4H-CSi, nearest-neighbor V(Si)–H(i) pair, lowest-energy structure taken separately for each charge
functional: HSE06
remark: the spin is unsure; not checked against measurements
thermodynamic transition level ε(0/-1) relative to the valence band maximum at a hydrostatic volumetric strain of -1.5%: 1.403 eV
thermodynamic transition level ε(0/-1) relative to the valence band maximum at a hydrostatic volumetric strain of +1.5%: 1.447 eV
(0/-1) charge transition level above the VBM at -2% biaxial strain in the (001) plane: 1.270 eV
(0/-1) charge transition level above the VBM at +2% biaxial strain in the (001) plane: 1.415 eV
Fermi level above EV at which the stable charge state changes between 0 and -1, for the lowest-energy defect orientation at -1% strain under uniaxial stress along [100]: 1.351 eV
Fermi level above EV at which the stable charge state changes between 0 and -1, for the lowest-energy defect orientation at +1% strain under uniaxial stress along [100]: 1.419 eV

V_N near the interface of coherently strained Al0.5Ga0.5N on GaN(0001), 1.6 Å deep in GaN from interface 1, the Ga-polar (0001) face of GaN in contact with Al0.5Ga0.5N, 4-fold Ga coordinated
functional: TASK
remark: one site in one model; shallow levels aren't counted
equilibrium trap charge state with the Fermi level at Ev of GaN: 1 e
stable charge state for the Fermi level at the GaN conduction band minimum: -1 e

OH/H-terminated Si(100)-(2×1) (one of each per dimer, all OH on the same side of the dimer row), reaction O-H* + O-Sn(NMe2)3* → (O)2Sn(NMe2)2* + HNMe2 (later ligand exchange; following O-H* + Sn(NMe2)4 → O-Sn(NMe2)3* + HNMe2; the grafted Sn is bonded to one O of the surface), 1.18 nm² supercell
functional: transition-state theory on RPBE//r²SCAN+rVV10
remark: r2SCAN+rVV10 missed its lab check on barriers; may be largely strain
log₁₀(k/s⁻¹) for barrier crossing at 100 °C: 7.5
log₁₀(k/s⁻¹) for barrier crossing at 200 °C: 8.5
log₁₀(k/s⁻¹) for barrier crossing at 300 °C: 9.2
log₁₀(k/s⁻¹) for barrier crossing at 400 °C: 9.7

gaseous La(NMe2)2(OH)⁺, doublet, cation of: bis(dimethylamido)(hydroxo)lanthanum
functional: ωB97X-D3(BJ)
highest net Hirshfeld spin carried by any one N(CH3)2 ligand: 0.95
Hirshfeld spin on the coordinated OH group: 0.00

t-phase (P42/nmc) HfO2 with La and Si dopants on 12.5% and 6.25% of the cation sites and compensating vacancies on 3.12% of the O sublattice, cell and ions relaxed to zero stress, single Hf26La4Si2O62 SQS cell
functional: LDA
remark: the same calculation in r2SCAN+rVV10 missed its lab check; the tetragonal cell is distorted, and is tetragonal only on average
mean static dielectric constant at fixed strain: 24.5
lowest principal low-frequency permittivity at constant strain, electronic plus ionic: 22.5
intermediate principal value of the clamped static dielectric tensor: 24.2
ε_max^S (static, largest principal value): 26.8

TiSi2(C54)(001), rearranged from the bare surface, at 23.0 adsorbed O per nm², reaction H2O(g) → O(surface) + H2(g), 1.57 nm² surface cell
functional: RPBE//r²SCAN+rVV10
remark: not checked against measurements; a rebuilt layer, which a real surface needn't reach
mean differential reaction energy over the range from zero to this coverage: -1.32 eV

hydroxylated beta-Ga2O3 (010) surface with 5.8 terminal and 5.8 bridging OH groups per square nanometre, reaction OH* + NH3 → NH2* + H2O (surface group's replacement), 1.37 nm² surface cell
functional: r²SCAN+rVV10
transition-state interatomic distance of the H–O bond made in the reaction: 1.11 Å
transition-state interatomic distance of the Ga–N bond made in the reaction: 1.95 Å
TS bond length of the N–H bond that is cleaved: 1.45 Å
TS bond length of the Ga–O bond that is cleaved: 2.24 Å
lower bound on the imaginary frequency of the transition state: 447 cm^-1

NiSi in Pnma, Os migration by the vacancy mechanism, on Ni's site, paired with a vacancy of Ni, axes b < a < c
functional: RPBE on r²SCAN geometries
remark: not checked against measurements
Eb(solute–vacancy), with Eb > 0 for attraction: 0.12 eV

AlSc in No. 221, bound B–vacancy pair, with the vacancy on the Sc site,, 4 Al and 3 Sc around the boron atom
functional: r2SCAN
remark: rough, from a coarse k-mesh
relaxation volume ΔV_rel: -6.7 Å³

an O vacancy with added H and F near the interface of monoclinic HfO2(001) on amorphous SiO2, 0.7 Å into the monoclinic HfO2 from interface 1
functional: HSE06
remark: one site in one model; not checked against measurements
passivation reaction energy (negative if exothermic) exchanging atoms with H2 molecules and F2 molecules (Fermi level at mid-gap of monoclinic HfO2): -5.10 eV
passivation reaction energy (negative if exothermic) from HF (Fermi level at mid-gap of monoclinic HfO2): -2.19 eV

HfO2(001) (monoclinic, hydroxylated, 7.6 bridging OH/nm²), band of the bend of OH bonded to two Hf (the highest in wavenumber of 3 such; 4 modes per cell), cell area 1.1 nm²
functional: rev-vdW-DF2
remark: such values missed their lab check in r2SCAN+rVV10
ω_harm (intensity-weighted mean): 1104 cm^-1

amorphous Ga-Zn oxide (Ga:Zn = 1:1), O atom (neighbours Ga at 1.85 Å (which has 4 O), Ga at 1.89 Å (3 O), Ga at 1.97 Å (5 O); 2.77 Å from the defect) at an O vacancy holding one H (charge 0; as H on metal; the missing O was bonded to 3 Ga; nearest metals Ga at 1.6 Å, Ga at 2.0 Å, Ga at 2.1 Å, Zn at 3.2 Å and Zn at 3.3 Å)
functional: HSE06 on r²SCAN geometries
remark: a learned potential made the glass; it may ionize in a larger cell; this form is never the stable one in HSE06
s-like net spin within the atom's PAW radius: 0.009 electrons
p-orbital spin population in the atom's PAW sphere: 0.067 electrons

NSc in No. 225, fully relaxed (111)[11-2] shear deformation
functional: r2SCAN
remark: past the first instability in r2SCAN
relative change in shear-plane spacing at 52.5% shear strain: 16.1 %

zinc-blende SZn, Cr(i)
functional: HSE06
remark: a lower state may be missing; a further charge may be stable; this method missed its lab check
highest stable defect charge state: 2 e
lowest stable defect charge state: 0.00 e

shorted capacitor of tetragonal (P42/nmc) ZrO2 (100) between O-ended RuO2(100) electrodes, 8 cation planes thick, clamped to the polar phase's lattice, pseudocubic indices, fourfold axis in the plane along the polar phase's long axis, rutile RuO2 strained to fit the film, single domain
functional: r²SCAN+rVV10
remark: not checked against measurements; an electrode reconstructed; an interface reacted; an electrode reconstructed in the reference capacitor; the film didn't stay polar in the reference capacitor
energy relative to the same capacitor with a film that started polar: -9 meV per formula unit

boron at a Σ3 (112)[1-10] symmetrical tilt grain boundary in face-centered cubic copper, boundary loaded with 1.6 solute atoms per nm²
functional: r2SCAN
remark: this method missed its lab check
segregation energy at the most stable site, relative to the most stable site in bulk Cu (negative = bound): -1.09 eV

amorphous In-Ga-Zn oxide (In:Ga:Zn = 5:1:3), In atom (bonded to 5 O; 3.29 Å from the defect) at interstitial H (charge -1; as a hydroxyl; nearest metals Zn at 2.6 Å, Zn at 2.6 Å, In at 2.6 Å, In at 2.6 Å and Ga at 2.7 Å)
functional: r2SCAN
remark: such values missed their lab check, which had only other elements; a learned potential made the glass; metals trap two of the electrons, and in HSE06 such forms are almost never as stable as charge +1; includes a lasting rearrangement of the glass
QCC C_Q for In-115: 141 MHz
quadrupolar asymmetry: 0.66

SiCl4 adsorbed on Si-terminated Mo3Si(110) precovered with 8.9 O per nm², 1.35 nm² cell
functional: rev-vdW-DF2
remark: the layer has a lower arrangement that the search missed
largest Cl-Si bond length inside the adsorbate: 2.06 Å

wurtzite-type AlN with yttrium substituted on 33.3% of the cation sites, (0001) thin film, in-plane biaxial strain +3%, one Al32Y16N48 quasirandom supercell, homogeneous ferroelectric switching along the path through the planar h-BN-like configuration
functional: PBEsol
remark: the same calculation in r2SCAN+rVV10 missed its lab check; real films switch at far lower fields
intrinsic coercive field for forward switching, from the steepest slope of the energy path: 16.6 MV/cm
backward-switching intrinsic Ec, from the steepest gradient of the energy–polarization path: 16.8 MV/cm

gaseous ScPhCl2⁺, doublet, rearranged, cation of: dichloro(phenyl)scandium
functional: ωB97X-D3(BJ)
zero-point vibrational energy: 2.530 eV

V_N + 2F defect close to the SiO2/GaN(1-100) interface, depth in GaN = 0.5 Å, relative to interface 1
functional: HISS
remark: one site in one model; includes a wider rearrangement of the stack; not checked against measurements
total binding energy with respect to 2 isolated F atoms (positive = stable), with the charge state held at +1: 10.01 eV

zinc-blende GaAs in F-43m, vanadium (V, which isn't a vacancy) on Ga's site, charge -1, spin 3/2, about C3v symmetry, nucleus: Ga with 4 As at 2.42 to 2.46 Å, 3.93 Å from the atom with the most spin, mean of 3 alike
functional: r²SCAN on HSE06 geometries
remark: rough, as it's sensitive to the k-mesh; the isotropic part lacks core polarization; in a test radical the isotropic part was over 25% off the all-electron value
⁶⁹Ga isotropic hyperfine coupling: 14.6 MHz
dipolar hyperfine coupling T(⁶⁹Ga) (A∥ = A_iso + 2T): 0.40 MHz

Ru in No. 194, ordered alloy with nickel at a site fraction x = 1/16 on the ruthenium sublattice, cell formula Ru15Ni, SG P-6m2, charge 0, tensile axis [0001], other σij = 0
functional: r2SCAN
remark: run without spin, though a magnetic state lies lower at the highest stress
tensile Cauchy stress σ at a strain of 10.8%: 37.3 GPa
tensile Cauchy stress σ at a strain of 12.5%: 36.7 GPa
tensile Cauchy stress σ at a strain of 15%: 36.1 GPa

alpha-Al2O3, nearest-neighbor C(O)–F(O) pair, lowest-energy structure taken separately for each charge
functional: HSE06
remark: the spin is unsure; its two charges lie on unlike sites or axes; not checked against measurements
(0/+) CTL above the VBM: 3.06 eV
pressure coefficient of ε(+1/0) − EV: 4 meV/GPa
rate of change with pressure of EC − ET for the (+1/0) level: 47 meV/GPa

gaseous Cu(SiHCl2)(acac), acac: acetylacetonate
functional: ωB97M-V//ωB97X-D3(BJ)
ground-state spin degeneracy 2S+1: 2

Si–Si bond cleavage by water in the Si cluster model Si(SiH3)(OH)2-SiH3 in the aqueous phase, +4 explicit H2O, pure H2O, direct, no adduct
functional: LC-ωPBE-D3(BJ)/SMD//B3LYP-D4
remark: this method missed its lab check
free energy of the pre-reaction complex with respect to the isolated reactants at 25 °C: 14.8 kJ/mol
Gibbs free energy of TS1 (Si–O formation, Si–Si cleavage and H transfer) relative to the separated reactants at 25 °C: 102.1 kJ/mol
G(intermediate) − G(separated reactants) at 25 °C (bond broken, new group on the center): 86.8 kJ/mol
relative free energy of the product complex (PC) at 25 °C, with the sum of the isolated reactants set to zero: -80.9 kJ/mol

H abstraction step Ir(N,N′-dimethylacetamidinate)(CO)2* → Ir(CH3NC(CH3)NCH2)(CO)2* + H* on iridium(111) at an Zn precoverage of 15.5 nm⁻², 1.61 nm² cell, Me-amd: N,N'-dimethylacetamidinate
functional: RPBE//rev-vdW-DF2
remark: the reactant is unbound in this method, so this means little
ETS − EIS, with the adsorbed reactant as initial state: 1.97 eV

elementary step NH3* → NH2* + H* on CH2CHCH2-covered Mo(321) with 2.7 preadsorbed CH2CHCH2 per nm², surface cell area 1.11 nm²
functional: r²SCAN+rVV10//rev-vdW-DF2
remark: not checked against measurements
ΔE of reaction with adsorbates at infinite separation: -1.40 eV

interstitial Si near the interface of SiO2 on Si(001) (model 3), 1.0 Å deep in the amorphous SiO2 measured from interface #1, number of bonds: 3 to O for charge +2 e, 1 to H and 3 to Si for charge 0 e
functional: HISS
remark: one site in one model; includes a wider rearrangement of the stack; the defect moves or rebonds away from this site; the same calculation in HSE06 missed its lab check
Hubbard U of the defect level, U_eff, with q = +1 as the middle charge state: -0.95 eV

Ge•(O₂Ge) dangling bond near the Ge(001)/GeO2 boundary in interface model 2, 1.1 Å into the amorphous GeO2 from interface 1, total charge 0, reaction: Ge• + HCl → Ge-Cl + H
functional: r2SCAN
remark: one path at one site in one model; may include a change elsewhere in the stack; not checked against measurements
E(separated products) − E(separated reactants): 1.18 eV

α-quartz GeO2, interstitial Mo diffusion, path: the lowest for long-range travel along one line, charge +2
functional: HSE06
remark: a rival form or path lies close; the supercell may bias an open shell's anisotropy; not checked against measurements
dE_m/dε for in-plane biaxial strain, (001) plane (ε > 0 in tension): 29 meV/%
(∂Em/∂ε)_min over orientations, uniaxial stress along [100], tension positive: 8 meV/%
largest (most positive) strain coefficient of the migration energy among orientations, under uniaxial tension along [100]: 17 meV/%

wurtzite AlN, Na(Al), +2 charge state, spin-1, near-C_3v symmetry
functional: r²SCAN on HSE06 geometries
remark: such values missed their lab check; the ground state is unsure; may be spin-contaminated; not corrected for spin contamination
ZFS parameter D (spin-spin only): 4509 MHz
magnitude of the spin-spin contribution to the fine-structure parameter E: 0.00 MHz